DFT results

TaMo5 (P2/m) by LDA → average nearest-neighbor distance at the 8-coordinate Mo site 2.714 Å